Computed values

Ga3Os [No. 136] (at 3 gigapascals) was studied in PBEsol, where its average volume per atom equals 17.3 Å³/atom.